Computed values

We ran PBEsol (partly with r2SCAN force constants) + T-matrix and Boltzmann transport on Se-site As in cubic zinc(II) selenide (-1 charge state, 1 × 10²⁰ defects per cm³, excluding phonon scattering by free carriers) (remark: the same calculation in r2SCAN missed its lab check on dopants that give free carriers; the defect's scattering is probably a little low; the change in the bonds probably reaches beyond the atoms calculated) and found that its mean defect-induced phonon scattering rate at 0.5 THz is 0.0019 ns⁻¹, its mean defect-induced phonon scattering rate at 1 THz is 0.081 ns⁻¹, its mean defect-induced phonon scattering rate at 1.5 THz is 2.6 ns⁻¹, its mean defect-induced phonon scattering rate at 2 THz is 20 ns⁻¹ and its mean defect-induced phonon scattering rate at 3 THz is 11 ns⁻¹. When a vacancy of Sn beside an adatom of H in free-standing monolayer 1T-SnS2 is calculated with HSE06 (remark: such sites, shapes and spins missed their lab check), the net spin polarization N_↑ − N_↓ in the -1 charge state is 0.0 μ_B, the nearest-neighbour H–S distance in charge state -1 is 1.35 Å, the height of the H atom above the outermost atomic plane (q = -1) is 0.87 Å, the Bader net charge on hydrogen in charge state -1 is 0.01 e, the net spin polarization N_↑ − N_↓ in the -2 charge state is 1 μ_B and the nearest-neighbour H–S distance in charge state -2 is 1.34 Å. When a near-interface Si vacancy, HfO₂/SiO₂ on (001) Si₀.₇₅Ge₀.₂₅ strained to the Si lattice (depth 1.6 Å in Si₀.₇₅Ge₀.₂₅ from interface 4, the lower (001) Si₀.₇₅Ge₀.₂₅ face in contact with SiO₂, bonded to 4 Si) is calculated with HSE06 (remark: one site in one model; one charge is only metastable; the defect moves or rebonds away from this site; includes a wider rearrangement of the stack; not converged with the cell's size; this method missed its lab check), the energy of the +1/0 transition level relative to the valence-band edge of Si₀.₇₅Ge₀.₂₅ is -0.39 eV, the CTL (+1/0) depth below the Si₀.₇₅Ge₀.₂₅ CBM is 1.30 eV, the Fermi level above the amorphous HfO₂ VBM at which charge states +1 and 0 have equal formation energy is 3.11 eV, the (+1/0) charge transition level below the CBM of amorphous HfO₂ is 2.45 eV, the Fermi level above the amorphous SiO₂ VBM at which charge states +1 and 0 have equal formation energy is 3.68 eV and the (+1/0) charge transition level below the CBM of amorphous SiO₂ is 3.80 eV. We ran binary-encounter-Bethe (BEB) theory on G0W0 levels//ωB97X-D3(BJ) on gaseous AsHF2 (name: difluoroarsine) (remark: not checked against measurements) and found that its electron-impact TICS at 100 eV is 5.94 Å², its electron-impact TICS at 200 eV is 5.13 Å², its electron-impact TICS at 500 eV is 3.24 Å² and its electron-impact TICS at 1000 eV is 2.02 Å². When Hf(CH3O)(MeCp)2(CH3) adsorbed on Si-terminated HfSi(210) (axes b < c < a) is calculated with detailed balance with unit sticking on optB88-vdW//rev-vdW-DF2 (remark: the same calculation in rev-vdW-DF2 missed its lab check on binding energies), the log10 of the desorption rate constant in s⁻¹ at 200 °C is 0.4, the log10 of the desorption rate constant in s⁻¹ at 300 °C is 4.1 and the log10 of the desorption rate constant in s⁻¹ at 400 °C is 6.6. We ran r2SCAN + transition-state theory with a kT/h prefactor on a Si dangling bond with back-bonds to two Si and one Ge near the interface between SiO₂ and Si₀.₅Ge₀.₅(001) pseudomorphic to Si (0.8 Å into the Si0.5Ge0.5 from interface 2, total charge 0, reaction: Si• + NH3 → Si-NH2 + H) (remark: one path at one site in one model; the bonds that change differ from those named; the released atom ends up bonded, not free; not checked against measurements) and found that its log10 k_−1 (k_−1 in s⁻¹, reverse step, ZPE-corrected) at 125 °C is 2.9 and its log10 k_−1 (k_−1 in s⁻¹, reverse step, ZPE-corrected) at 400 °C is 7.2. When the loss of one H⁺ and 3 H₂O from [Hg(C₃H₄N₂)(H₂O)₅]²⁺ to give [Hg(C₃H₄N₂)(OH)(H₂O)]⁺ in aqueous solution (ligand, in any protonation state: imidazole) is calculated with ωB97M-V/SMD//B3LYP-D4 with no outer waters and a literature proton hydration energy (remark: this method missed its lab check; the method's mean absolute error on like measurements is 4.1 log units), the −log K_a at 25 °C is -5.3 and the standard Gibbs free energy of reaction at 25 °C is -30.2 kJ mol⁻¹. When the recoil ejection of NH from the surface of a-Si₂N₂O with surface densities of 1.7 NH₂, 3.4 OH and 3.4 NH per nm² (recoil: 10.66 eV to whole NH, direction: outward normal, N-Si bonds to surface: 2, depth of group's N below highest atom: 1.94 Å, cell: 1.18 nm², temperature: 0 K, one trajectory) is calculated with r2SCAN molecular dynamics (remark: a learned potential made the glass), the normal component of the NH kinetic energy after 73.3 fs is 0.95 eV and the normal component of the NH kinetic energy after 87.17 fs is 0.94 eV. We ran r2SCAN on an O atom (bonded to 3 In and 1 Zn; 3.75 Å from the defect) at interstitial H (charge -1; as a hydroxyl; nearest metals Zn at 2.4 Å, Ga at 2.4 Å, In at 2.6 Å, In at 2.8 Å and Zn at 3.0 Å) in a-In–Ga–Zn–O with cation ratio In:Ga:Zn = 2:1:3 (remark: such values missed their lab check; a learned potential made the glass; metals trap two of the electrons, and in HSE06 such forms are almost never as stable as charge +1) and found that its ¹⁷O quadrupolar coupling constant C_Q is 2.63 MHz and its η_Q is 0.54. When Fe diffusion via vacancies in Ta₂C (tantalum hemicarbide) (space group P3̄m1) (occupying the Ta lattice site, associated with a missing Ta atom) is calculated with r2SCAN (remark: not checked against measurements; activation energies built on it missed their lab check), the activation energy for migration within the (001) plane is 3.24 eV, the upper bound on the migration barrier for three-dimensional diffusion is 4.56 eV and the energy of the highest solute–vacancy exchange transition state above the lowest-energy solute–vacancy pair is 2.48 eV. When an O atom (neighbours Ga at 1.79 Å (which has 4 O), Ga at 1.85 Å (3 O), Zn at 1.95 Å (4 O); 3.06 Å from the defect) at an O vacancy holding one H (charge 0; as H on metal; the missing O was bonded to 1 Ga and 2 Zn; nearest metals Zn at 1.8 Å, Ga at 1.9 Å, Zn at 2.0 Å, Zn at 2.7 Å and Zn at 3.3 Å) in amorphous InGaZnO4 is calculated with HSE06 on r2SCAN geometries (remark: a learned potential made the glass; it may ionize in a larger cell; this form is never the stable one in HSE06), the s-projected atomic spin population (PAW sphere) is 0.009 electrons and the spin-up minus spin-down p occupancy of the atom's PAW sphere is 0.036 electrons. When the etch step *TiBr3 + *Br → TiBr4(g) (the Ti is an adatom, and takes Br from the terrace) on Br-covered Ti(0001) (3.4 Br atoms per nm² on the terrace) (surface unit cell of 1.19 nm²) is calculated with RPBE//r2SCAN+rVV10 (remark: not checked against measurements; its electronic state is in doubt; r2SCAN+rVV10's magnetism here may be an artefact; the saddle may be that of another motion), the E_TS − E_intermediate is 0.33 eV, the E_a,reverse relative to an intermediate is 0.16 eV and the effective barrier including desorption, defined as the largest rise from any state to a later state is 3.80 eV.